Calculated properties

CsCl-type HfCo by PBEsol (remark: doubtful) => mean density of states in a window of roughly ±0.2 eV centred on E$_{F}$ 0.979 states/eV per atom, spin polarisation near the Fermi level -9.05 %